First-principles data

We ran r2SCAN on ZnHgSSe (P3m1) and found that its calculated smallest direct gap is 0.638 eV.
We ran PBE+rVV10L on MnV3 (Cmmm) (-1.2% uniaxial strain along [001]) and found that its density of states within about 0.2 eV of the Fermi level is 0.952 states/eV per atom, its energy relative to the unstrained cell is 1.237 meV/atom and its uniaxial stress, positive in tension is -2.470 GPa.
We ran PBE+D3(BJ) on WSTe (R3m) and found that its lowest optical phonon at the zone centre (negative if imaginary) is 152.9 cm⁻¹.
When Zn3CdTe4 (P-43m) is calculated with PBEsol, the formation energy is -0.39 eV/atom.
When La2AgCuSi2 (P-6m2) is calculated with PBEsol, the volume is 21.8 Å³/atom.
When GaIn3O6 (R3) (+0.75% biaxial strain in the (0001) plane) is calculated with RPBE, the mean electron effective mass is 0.17 m_e.
When Ga2PAs (P-4m2) is calculated with PBE+D4, the shear modulus (Hill average) is 47.86 GPa, the Young's modulus (Hill average) is 119.1 GPa, the elastic constant C11 is 150.9 GPa, the elastic constant C12 is 26.71 GPa and the elastic constant C13 is 55.75 GPa.
We ran HSE06 on Ti2Si3C5 (P3m1) (-0.5% uniaxial strain along [0001]) (remark: doubtful: the step to a band edge, which was taken from another method's bands, may not hold here) and found that its calculated band gap is 2.02 eV.